Compound, Space group, Method, Atomic volume [Å3/atom]
Ni2O7Sr4, C2/m, r2SCAN+U, 13.8
MnO5RhZr, Cc, r2SCAN+U, 11.2
TiNbMn2Ge2, P-62m, DFT-r2SCAN, 15.3
SrW2O7, P1, DFT-r2SCAN, 14.3
CCu2, P-3m1, DFT-r2SCAN, 10.7
Br2Cl2Re, P2/m, HSE06+D3, 24.2
MnO5SiY, C2/c, DFT-r2SCAN, 11.3
Mg3S5Sr2, C2/m, DFT-r2SCAN, 21.9